When F⁻ attack on a Sn(OH)3-OSn(OH)3 cluster representing SnO2 with Sn–O bond rupture in aqueous medium (1 further explicit water, etchant at 1 mol/L, a path on which the metal first binds the new group) is calculated with r2SCAN-D4/SMD//B3LYP-D4 (remark: this method missed its lab check; in ωB97M-V/SMD it lies below a neighboring minimum, so is no barrier from that side; includes the metal's uptake of water; the metal may hold too few waters; with so few waters the separated reactants lie too high, so the etchant seems too reactive; forms with a further bridge, which can be much lower, were left out), the Gibbs free energy of the first transition state (Sn-F bond formation and H transfer) relative to the separated reactants at 25 °C is -66.0 kJ/mol. We ran r²SCAN on Be on Ru's site at the I1 stacking fault on (0001) in Ru (P63/mmc) (remark: not checked against measurements; the reference site may not be converged) and found that its segregation energy at the site closest to the fault plane (negative = bound) is -0.129 eV and its segregation energy at the lowest-energy site near the fault (negative = bound) is -0.164 eV. When an O atom (neighbours Ga at 1.86 Å (which has 4 O), Ga at 1.92 Å (4 O), In at 2.10 Å (5 O); 2.63 Å from the defect) at an O vacancy holding one H (charge +1; as H on metal; the missing O was bonded to 1 In, 2 Ga and 1 Zn; nearest metals Ga at 1.9 Å, Ga at 2.2 Å, In at 2.3 Å, Zn at 2.5 Å and Ga at 3.0 Å) in amorphous InGaZnO4 with a low mass density of 4.75 g cm⁻³ is calculated with r²SCAN (remark: such values missed their lab check; a learned potential made the glass), the ¹⁷O quadrupole coupling constant (C_Q) is 5.63 MHz and the asymmetry η_Q of the quadrupole coupling tensor is 0.48. When the gas-phase dissociation InCl(OEt)⁻ → InCl + OEt⁻ is calculated with ωB97M-V//ωB97X-D3(BJ) (remark: not checked against measurements), the energy change on dissociation at 0 K is 2.43 eV. When Ir(CH3CH(CH2)CH3)(CO)3* + H* → Ir(CO)3* + CH3CH(CH3)CH3* on the Al/Ir-terminated IrAl(110) surface is calculated with optB88-vdW//rev-vdW-DF2 (remark: the same calculation in rev-vdW-DF2 missed its lab check), the E_a relative to separately adsorbed reactants is 1.05 eV. When the band of the bend of OH bonded to Si (the 3rd highest in wavenumber of 3 such; one mode per cell) at the reacting site after the step O-H* + SiMe2(NMe2)2 → O-SiMe(NMe2)2* + CH4 on hydroxylated α-cristobalite SiO2(101) (single silanols, 4.9 OH/nm²) (1.6 nm² cell) is calculated with r2SCAN+rVV10 (remark: not checked against measurements; the product may have lower forms; less sure, as it couples to atoms that were held), the IR intensity per cell with the field normal to the surface is 32 km/mol. When a Ni antisite on the Al site in trigonal Al3Ni2 (P-3m1, trigonal) (the 1a Al site) is calculated with r2SCAN + dilute-defect thermodynamics (remark: not checked against measurements), the effective defect formation energy in the stoichiometric compound at low temperature is 2.82 eV. When Sn on P's site in zinc-blende InP (F-43m) (charge -1, no free-carrier scattering, 1e20 defects/cm³) is calculated with PBEsol (partly with r2SCAN force constants) + T-matrix and Boltzmann transport (remark: the same calculation in r2SCAN missed its lab check on dopants that give free carriers; the defect's scattering is probably a little low), the lattice thermal conductivity at 300 K with defect scattering from force-constant changes only is 27.2 W/(m K). We ran B2GP-PLYP-D3(BJ)//ωB97X-D3(BJ) on the Pb⁺ + H + 2e⁻ channel of gas-phase PbH electron ionization (remark: not checked against measurements) and found that its thermodynamic energy threshold E_thr at 0 K is 8.81 eV. We ran HSE06 ΔSCF on r2SCAN+rVV10 geometries on a surface O atom (bonded to 3 In, and to Hf of the adsorbate; 0.6 Å below the adsorbate-free surface's top heavy atom) beside the adsorbed product of the step O-H* + Hf(NEtMe)4 → O-Hf(NEtMe)3* + HNEtMe on hydroxylated bixbyite In2O3(111), with 3.4 bridging OH per nm² (coverage 0.56 per nm²) (remark: its lab check passed, but had no case like this; the product may have lower forms) and found that its O 1s BE (vs. E_vac of the adsorbate-free surface, one-point calibration to experiment) is 533.69 eV and its O 1s chemical shift referenced to the substrate's own O 1s line is -0.14 eV. When a freestanding (111)-oriented monoclinic HfO2 (P21/c) thin film with a thickness of 8 cation layers (with 4 × (O replaced by 2 F) on each face per 49 Å² cell) is calculated with r2SCAN+rVV10 (remark: not checked against measurements), the cation-plane spacing d(1–2), numbered from the outermost plane, mean of top and bottom is 2.890 Å, the cation-plane spacing d(2–3), numbered from the outermost plane, mean of top and bottom is 2.810 Å, the cation-plane spacing d(3–4), numbered from the outermost plane, mean of top and bottom is 2.810 Å and the cation-plane spacing d(4–5), numbered from the outermost plane, mean of top and bottom is 2.809 Å. We ran scalar-relativistic r2SCAN on a neutral Rb atom interacting with a neutral Pt atom in vacuum (lowest electronic state found) and found that its relative energy E_rel of the second-lowest vs. the lowest electronic configuration found at 0.35 Å is 0.47 eV, its relative energy E_rel of the second-lowest vs. the lowest electronic configuration found at 0.4 Å is 0.48 eV, its relative energy E_rel of the second-lowest vs. the lowest electronic configuration found at 0.45 Å is 0.94 eV, its relative energy E_rel of the second-lowest vs. the lowest electronic configuration found at 0.5 Å is 0.31 eV, its relative energy E_rel of the second-lowest vs. the lowest electronic configuration found at 0.6 Å is 0.71 eV and its relative energy E_rel of the second-lowest vs. the lowest electronic configuration found at 0.7 Å is 0.95 eV. When H atom elimination from BiH3 upon gas-phase electron capture to leave the BiH2⁻ anion is calculated with ωB97M-V//ωB97X-D3(BJ) (remark: not checked against measurements), the thermodynamic energy threshold E_thr at 0 K is 1.18 eV. We ran rev-vdW-DF2 on the reaction OCHCHCO* → OCCHCO* + H* on Co(0001) (remark: not checked against measurements) and found that its reaction energy for separately adsorbed reactants and products is -0.25 eV. We ran ωB97M-V//ωB97X-D3(BJ) on gaseous SiCl2(NHMe2) (name: dichloro(dimethylamine)silicon) and found that its E(cation, optimized) − E(cation, neutral geometry) is -0.81 eV. When an O atom (bonded to 2 In and 1 Zn; 3.55 Å from the defect) at an O vacancy holding one H (charge +1; as H on metal; the missing O was bonded to 3 In and 1 Zn; nearest metals Zn at 2.0 Å, In at 2.2 Å, In at 2.2 Å, In at 2.7 Å and Zn at 3.3 Å) in amorphous InZnO_x (In/Zn = 1/1) is calculated with HSE06 on r2SCAN geometries (remark: such values missed their lab check; a learned potential made the glass; the sign means little, as η is near 1), the ¹⁷O quadrupole coupling constant (C_Q) is 3.88 MHz.